Simulation summary

high-pressure orthorhombic WO2 by r²SCAN+U -> electron density-of-states effective mass 4.1 m_e, CB effective density of states at room temperature 2.1e+20 cm⁻³, energy separation to the next conduction band 0.05 eV, hole effective mass 1.5 m_e, density-of-states mass m_d* for holes 4.5 m_e, effective density of states at the valence band edge at room temperature 2.4e+20 cm⁻³